Computed values

Crystal	Space group	System	Method	Remark	Result
Ti2N	P42/mnm, tetragonal	Sn at an interstitial site (Sn_{i})	optB86b-vdW on r²SCAN geometries	not checked against measurements	impurity formation energy of Sn with μ_Sn = E_bulk(Sn) 5.90 eV
*CH3OH → *CH2OH + *H over Mo(110)	-	-	rev-vdW-DF2	not checked against measurements	reaction energy E_rxn, non-interacting separate adsorbates -0.56 eV